Calculated properties

SeOF2 (P21/m), at 4 GPa by HSE06+D3 → longest F–neighbour distance in the first coordination sphere 1.757 Å, volumetric change -19.98 %